Simulation summary

Compound	Space group	Theory	Result
Mg14InBi	P-6m2	r²SCAN	6p-projected electron count per Bi site in the occupied bands 4.6; bismuth 6p band centre (filled states only, Fermi level at zero) -3.42 eV
Ti11Co4Ga9	Cmmm	r²SCAN	3d-projected electron count per Ti site in the occupied bands 2.9; titanium 3d band centre (filled states only, Fermi level at zero) -1.90 eV; 3d-projected electron count per Co site in the occupied bands 7.8; cobalt 3d band centre (filled states only, Fermi level at zero) -2.44 eV; 4s-projected electron count per Ga site in the occupied bands 1.1; gallium 4s band centre (filled states only, Fermi level at zero) -7.13 eV
K2Pb2S3	I2_13	r2SCAN+rVV10	3p-projected electron count per K site in the occupied bands 6.0; normalized first moment of the occupied K 3p projected density of states about the VBM -12.63 eV; 6s-projected electron count per Pb site in the occupied bands 1.8; normalized first moment of the occupied Pb 6s projected density of states about the VBM -6.90 eV; 6p-projected electron count per Pb site in the occupied bands 1.7; 3p-projected electron count per S site in the occupied bands 4.9
C11H13N5O4	P2_1	r2SCAN+rVV10	2p-projected electron count per C site in the occupied bands 2.4; normalized first moment of the occupied C 2p projected density of states about the VBM -5.67 eV; 1s-projected electron count per H site in the occupied bands 0.6; normalized first moment of the occupied H 1s projected density of states about the VBM -6.10 eV; 2p-projected electron count per O site in the occupied bands 4.6; normalized first moment of the occupied O 2p projected density of states about the VBM -3.88 eV
La8RhIr4	R-3m	r²SCAN	5d-projected electron count per Ir site in the occupied bands 8.0; iridium 5d band centre (filled states only, Fermi level at zero) -2.62 eV
CaMgPb	Pnma	r²SCAN	6s-projected electron count per Pb site in the occupied bands 1.8; lead 6s band centre (filled states only, Fermi level at zero) -9.12 eV; 6p-projected electron count per Pb site in the occupied bands 4.5; lead 6p band centre (filled states only, Fermi level at zero) -2.20 eV
C15H18ClNO2	P-1	r2SCAN+rVV10	2p-projected electron count per C site in the occupied bands 2.8; normalized first moment of the occupied C 2p projected density of states about the VBM -4.91 eV; 1s-projected electron count per H site in the occupied bands 0.7; normalized first moment of the occupied H 1s projected density of states about the VBM -5.34 eV; 2p-projected electron count per O site in the occupied bands 4.6; normalized first moment of the occupied O 2p projected density of states about the VBM -3.45 eV
PbIn2Br6	R3	r2SCAN+rVV10	6s-projected electron count per Pb site in the occupied bands 2.0; normalized first moment of the occupied Pb 6s projected density of states about the VBM -7.28 eV; 6p-projected electron count per Pb site in the occupied bands 1.3; 5s-projected electron count per In site in the occupied bands 1.4; normalized first moment of the occupied In 5s projected density of states about the VBM -3.21 eV; 5p-projected electron count per In site in the occupied bands 1.2
LaSc2	R-3m	r²SCAN	5d-projected electron count per La site in the occupied bands 2.7; lanthanum 5d band centre (filled states only, Fermi level at zero) -1.13 eV; 4f-projected electron count per La site in the occupied bands 0.1; lanthanum 4f band centre (filled states only, Fermi level at zero) -0.57 eV; 3d-projected electron count per Sc site in the occupied bands 1.7; scandium 3d band centre (filled states only, Fermi level at zero) -0.71 eV
La2Ir4ZnSn3	P-4m2	r²SCAN	3d-projected electron count per Zn site in the occupied bands 10; zinc 3d band centre (filled states only, Fermi level at zero) -7.21 eV; 5s-projected electron count per Sn site in the occupied bands 1.3; tin 5s band centre (filled states only, Fermi level at zero) -8.22 eV; 5p-projected electron count per Sn site in the occupied bands 2.7; tin 5p band centre (filled states only, Fermi level at zero) -3.55 eV
Sr2PrSbO6	P2_1/c	r²SCAN	5d-projected electron count per Pr site in the occupied bands 1.3; normalized first moment of the occupied Pr 5d projected density of states about the VBM -2.13 eV; 5s-projected electron count per Sb site in the occupied bands 0.7; normalized first moment of the occupied Sb 5s projected density of states about the VBM -6.93 eV; 5p-projected electron count per Sb site in the occupied bands 1.1; normalized first moment of the occupied Sb 5p projected density of states about the VBM -3.75 eV
ZrNb2Ru5B2	Cmmm	r²SCAN	2p-projected electron count per B site in the occupied bands 2.4; boron 2p band centre (filled states only, Fermi level at zero) -4.40 eV